First-principles data

- beryllium–molybdenum neutral-atom pair in isolation, lowest electronic state found, spin-unrestricted: scalar-relativistic r2SCAN number of excess majority-spin electrons at a distance of 1.5 Å 2, number of excess majority-spin electrons at a distance of 2 Å 6, number of excess majority-spin electrons at a distance of 2.2 Å 6
- orthorhombic Bi3 Sr2 (space group Pnna, #52), r2SCAN structure, axes c < b < a: PBEsol (remark: without dispersion, so weakly bound layers or chains may lie too far apart) Fermi velocity averaged over the Fermi surface 6.19 ×10⁵ m/s
- hydroxylated α-Al2O3(0001), with 15.3 bridging OH per nm², band of the O-C stretch of CH3 bonded to O (mixed with the rock of CH3 bonded to O; the higher in wavenumber of 2 such; one mode per cell) at the reacting site after the step O-H* + Hf(OMe)4 → O-Hf(OMe)3* + MeOH, 1.4 nm² cell: rev-vdW-DF2 (remark: not checked against measurements; the product may have lower forms) IIR per cell (E ⊥ surface) 60 km/mol
- Cl substituting for Si at the metastable form of the coincidence interface of tetragonal MoSi2(110) with O-terminated α-quartz SiO2(0001), one solute atom per 1.59 nm², matched at 9:7 surface cells, rotated by 19°, SiO2 strained by 4.4% and 4%: PBEsol (remark: the same calculation in r2SCAN missed its lab check; an idealized interface, with no sites tried inside the SiO2; the partner has distorted; the clean interface may be only metastable; the conductor would break within itself first; the fracture surfaces are metastable; the bare oxygen-rich face may have a lower form) Rice-Wang change in work of separation per solute atom, solute on the MoSi2 fracture surface (negative if embrittling) -2.47 eV
- amorphous HfO2 with a surface fluorine density of 6.7 nm⁻², Cl atom (bonded to Hf of the surface) of reacted MoO2Cl2 (split into ClMoO2 (on Hf and O) and Cl (on Hf)), coverage 0.84 per nm²: PBEsol ΔSCF on r2SCAN+rVV10 geometries (remark: not checked against measurements; one small patch, and a learned potential made the glass; the surface is metastable, as it has a lower form; other products may be lower) chemical shift ΔEb of the chlorine 2p3/2 binding energy relative to chlorine bonded to molybdenum in MoO2Cl2 vapour -3.02 eV
- amorphous multicomponent oxide with In, Ga and Zn cations in a mole ratio of 1:3:2, O atom (neighbours Ga at 1.89 Å (which has 3 O), Zn at 1.98 Å (4 O), Zn at 2.06 Å (5 O), Zn at 2.08 Å (5 O); 2.72 Å from the defect) at an O vacancy (charge 0; the missing O was bonded to 3 Ga; nearest metals Ga at 1.4 Å, Ga at 1.6 Å, Ga at 3.3 Å, Zn at 3.3 Å and Zn at 3.3 Å): LAK on r2SCAN geometries (remark: such values missed their lab check; a learned potential made the glass) electric quadrupole coupling constant C_Q of the O-17 nucleus 3.06 MHz, electric field gradient asymmetry parameter 0.21
- Ni(CO)4 adsorbate on a clean NiAl(110) substrate, coverage 1.08 per nm², intact: r2SCAN+rVV10 (remark: this method missed its lab check; partly dissociated, with a bond stretched by over 18%; at best metastable, as a reacted form is lower in r2SCAN+rVV10) adsorption energy (negative if bound) -2.05 eV
- cubic aluminum (Al) (space group Fm-3m, #225), freestanding nanowire (growth direction [100], diameter 0.55 nm), 6 atoms per repeat: r2SCAN (remark: partly reconstructed from the ideal cut) average bond length change upon relaxation from the ideal cut -0.4 %, maximum transverse internuclear separation d_max in the wire 3.4 Å
- the sublimation 1/2 Hf2(C6H15NSi)2(NMe2)4(s) → HfC10H27N3Si(g) (C6H15NSi has SMILES CC(C)(C)[Si](C)(C)[N-2]), molecular crystal, space group P21/c, 2 formula units per primitive cell: PBE0-D4//rev-vdW-DF2 (remark: the same calculation in rev-vdW-DF2 missed its lab check on differences between like compounds) vibrationless sublimation energy Δ_subE at 0 K 340.5 kJ/mol, enthalpy of sublimation at 298 K, estimated as the static sublimation energy minus 2RT 335.6 kJ/mol
- rutile TiO2 with 1 In for Ti and 1 Ta for Ti in 8 formula units, lowest arrangement found, stress-free, space group P1, the ideal rutile cell's axes a ≤ b, single domain at 0 K and fixed strain: r2SCAN+rVV10 with PBEsol's Born charges and ε∞ (remark: this method missed its lab check; a very soft mode makes the permittivity uncertain along one axis; functionals give different space groups; the cell is polar, so this may be a frozen ferroelectric's response; undoped rutile TiO2 comes out much too soft) smallest eigenvalue of the static dielectric tensor 114, intermediate principal component of the diagonalized static dielectric tensor 132, max. principal static k-value 1060
- Al(CH3)3Cl* → Al(CH3)2Cl* + CH3* on Ru(0001): r2SCAN+rVV10//rev-vdW-DF2 (remark: the same calculation in rev-vdW-DF2 missed its lab check; a bond is so stretched that an adsorbate may be little more than its pieces; the path may not begin at the reactant's pose; only an estimate, as no saddle converged; further bonds break past the saddle) transition-state energy relative to the adsorbed reactant 1.43 eV
- bare TiN(100) surface, bis(ethylcyclopentadienyl)ruthenium adsorbed on a full inhibitor layer of 1,2,4-triazole (bound by triazole → C2H2N3* + ½ H2; 5.6 per nm²), less one molecule per cell,, 1.78 nm² cell: rev-vdW-DF2//r2SCAN+rVV10 (remark: not checked against measurements) ΔE_ads for the molecularly adsorbed state (negative = stable) -0.87 eV
- amorphous multicomponent oxide with In, Ga and Zn cations in a mole ratio of 2:1:2, O atom (bonded to 2 In and 2 Zn; 3.47 Å from the defect) at an O vacancy holding two H (charge 0; as two H on metals; the missing O was bonded to 3 In and 1 Ga; nearest metals Ga at 1.9 Å, In at 2.3 Å, In at 2.6 Å, In at 2.6 Å and Ga at 3.3 Å): r2SCAN (remark: not checked against measurements; a learned potential made the glass; with the core hole its sign may differ) initial-state O 1s core-level binding energy shift relative to the O average in the defect-free film 0.31 eV, initial-state chemical shift of the O 1s XPS binding energy from the same atom's defect-free value 0.17 eV
- H interstitial near the interface of SiO2 and Si0.75Ge0.25(001) strained to Si, 6.8 Å into the Si0.75Ge0.25 from interface 2, bonded to 1 Ge + 1 Si at charge +1, bonded to 1 Si at charge -1: TASK (remark: one site in one model; shallow levels aren't counted; its depth differs with its charge) preferred charge state in the p-type limit (Fermi level at the Si0.75Ge0.25 VBM) 1 e, favored charge state under n-type-limit conditions, EF = EC of Si0.75Ge0.25 -1 e
- 4H-SiC (space group P63mc), Ge on C's site, 4H polytype, hexagonal (h) C site, neutral: r2SCAN nearest-neighbor Ge–Si distance (3 Si atoms) 2.16 Å, stretching force constant between germanium and each of its 3 nearest silicon atoms 17.7 eV/Å², separation between germanium and its 4th closest neighboring silicon atom 2.18 Å, k_stretch(Ge–Si) for the 4th nearest Si 16.4 eV/Å²
- the reaction SiH2N(CH3)2* → N(CH3)2* + SiH2* on Co/Si-terminated CoSi(100): RPBE//rev-vdW-DF2 (remark: not checked against measurements) reaction energy E_rxn, non-interacting separate adsorbates 0.19 eV
- gas-phase dissociation GaMe2(OiPr)⁻ → GaMe(OiPr)⁻ + CH3: ωB97M-V//ωB97X-D3(BJ) (remark: not checked against measurements) D(0 K) 1.69 eV
- triclinic HZO (HfZrO4) (space group P-1, #2), Mg at the Zr position (Mg_Zr), an ordered alloy: HSE06 (remark: the host's gap may be too narrow) E(+/0) - E_VBM 0.93 eV, E_CBM - E(+/0) 4.52 eV, E(0/2-) - E_VBM 1.37 eV, E_CBM - E(0/2-) 4.08 eV
- Pca2₁ HfO2 with Ca on 3.12% and Nb on 6.25% of the cation sites, stress-free, one quasi-random Hf29Nb2CaO64 cell, single domain, axis 1 the long one and 3 along the polarization as counted from fluorite: r2SCAN (remark: not checked against measurements) elastic stiffness C44 93 GPa, elastic stiffness C55 89 GPa, elastic stiffness C66 132 GPa
- SiBr3Cl adsorbed on Si-terminated TaSi2(10-12): optB88-vdW//rev-vdW-DF2 (remark: the same calculation in rev-vdW-DF2 missed its lab check on binding energies) free energy of adsorption with harmonic vibrational contributions at 200 °C and 10 Pa 0.68 eV, free energy of adsorption with harmonic vibrational contributions at 300 °C and 10 Pa 0.94 eV, free energy of adsorption with harmonic vibrational contributions at 400 °C and 10 Pa 1.19 eV
- amorphous In-Zn mixed oxide with a molar In-to-Zn ratio of 1:1, O atom (neighbours Zn at 1.98 Å (which has 4 O), Zn at 2.02 Å (3 O), Zn at 2.02 Å (4 O), In at 2.17 Å (6 O); 2.92 Å from the defect) at an O vacancy (charge +1; the missing O was bonded to 1 In and 2 Zn; nearest metals Zn at 1.7 Å, Zn at 2.0 Å, In at 2.4 Å, In at 3.4 Å and Zn at 3.6 Å): r2SCAN (remark: a learned potential made the glass; the structure isn't a minimum in HSE06; it may ionize in a larger cell; this form is never the stable one in HSE06) s-orbital spin population in the atom's PAW sphere 0.003 electrons, l = 1 projected spin population in the atom's PAW augmentation sphere 0.028 electrons
- Si* on Si-terminated Mo3Si(110), 1.35 nm² cell: optB88-vdW//rev-vdW-DF2 (remark: not checked against measurements; at best metastable in rev-vdW-DF2) adlayer formation energy per adsorbate at 20.7/nm², with gaseous SiH4 and H2 as reference states 0.13 eV
- ionizing electron–InCl3(NH3) collision producing InCl3 + NH3⁺ + 2e in the gas phase: PBE0-D3(BJ)//ωB97X-D3(BJ) (remark: not checked against measurements) thermochemical threshold at 0 K 11.24 eV
- the gas-phase dissociative electron attachment e⁻ + InH2(PH3) → InH(PH3) + H⁻: B2GP-PLYP-D3(BJ)//ωB97X-D3(BJ) (remark: not checked against measurements) thermochemical threshold at 0 K 0.94 eV
- bare Ru(0001) versus amorphous HfO2 with 6.7 OH per nm², initial uptake of bis(ethylcyclopentadienyl)ruthenium after the inhibitor butanal (100 Pa; a layer with a one-molecule gap in each cell wherever it stays), precursor at 10 Pa: transition-state theory on optB88-vdW//r2SCAN+rVV10 (no better than guessing on published processes) (remark: r2SCAN+rVV10 missed its lab check on sticking probabilities; first steps on ideal surfaces, not a film's selectivity; one patch of a glass that a learned potential made; this approach missed its lab check on selectivity; uptake on HfO2 is rough; uptake on Ru(0001) may be too high) log10 of the Ru(0001)/HfO2 uptake rate ratio at 350 °C 9.3
- zinc-blende InP (space group F-43m), Bi on In's site: HSE06 (remark: spin-orbit coupling matters here, and is left out) E(2+/+) - E_VBM 0.31 eV, E_CBM - E(2+/+) 1.11 eV, E(+/0) - E_VBM 0.79 eV, E_CBM - E(+/0) 0.62 eV
- initially bare W(110), after adsorbing 1.2 Cl per nm², removal of one surface atom as W(g), 0.85 nm² cell: r2SCAN+rVV10 (remark: not checked against measurements; an upper bound) removal energy of the most easily removed site found, with surface species providing any ligands 9.93 eV
- manganese–arsenic neutral-atom pair in isolation, lowest electronic state found, relative to the separate atoms: scalar-relativistic Hartree-Fock (remark: not checked against measurements) pair potential V(r) at r = 2 Å 1.973 eV, pair potential V(r) at r = 2.2 Å 0.539 eV
- amorphous TiO2 with 4.1 OH/nm², reaction O-H* + RuO4 → O-RuO3(OH)*, 1.46 nm² cell, gas at 10 Pa: transition-state theory on HSE06-D3(BJ)//r2SCAN+rVV10 (remark: r2SCAN+rVV10 missed its lab check on sticking probabilities; its electronic state is in doubt; one patch of a glass that a learned potential made; the product can fall back, so it assumes a further step that takes 1 s) log10 of the net rate per site in s⁻¹ at 150 °C, ignoring competing reactions -18.9, log10 of the net rate per site in s⁻¹ at 250 °C, ignoring competing reactions -17.9, log10 of the net rate per site in s⁻¹ at 350 °C, ignoring competing reactions -17.2, log10 of the net rate per site in s⁻¹ at 450 °C, ignoring competing reactions -16.7
- AlMe3 on F-terminated Si(100)-(2×1) with one F per dimer atom, coverage 0.85 per nm², intact: rev-vdW-DF2//r2SCAN+rVV10 (remark: not checked against measurements; at best metastable, as a reacted form is lower in r2SCAN+rVV10) adsorption energy relative to ½ Al2Me6 -0.03 eV
- SiHCl3 on Mo(110) with one threefold-hollow O per two surface Mo atoms in a (2×1) arrangement, coverage 0.89 per nm², intact: r2SCAN+rVV10 (remark: at best metastable, as a reacted form is lower in r2SCAN+rVV10) minimum non-bonding separation of adsorbate Cl from surface Mo 3.36 Å, largest change in Si-Cl bond length on adsorption 0.018 Å, largest change in Si-H bond length on adsorption -0.004 Å
- theta-tantalum nitride, averaged over orientations, single crystal with fully diffuse surfaces: r2SCAN + a Boltzmann size-effect model (remark: not checked against measurements; its bulk resistivity comes from a calculation that missed its lab check) 295 K resistivity of a 5 nm-thick film 241 uOhm cm, 295 K resistivity of a 10 nm-thick film 152 uOhm cm, 295 K resistivity of a 20 nm-thick film 101 uOhm cm, 295 K resistivity of a 50 nm-thick film 64.7 uOhm cm